Calculated properties

At the OFR2 level, RhNi2Cu2Al5 (P4mm) (-0.5% biaxial strain in the (001) plane) shows a DOS within ~0.2 eV of E_F of 0.340 states/eV per atom.